Calculated properties

SrSe2F10 (C2/c) was studied in r²SCAN+rVV10, where its nearest-neighbour Se–F distance equals 1.77 Å and its nearest-neighbour Sr–F distance equals 2.53 Å.
Rb3VSe4 (I-43m) was studied in r²SCAN+rVV10, where its nearest-neighbour V–Se distance equals 2.29 Å and its nearest-neighbour Rb–Se distance equals 3.32 Å.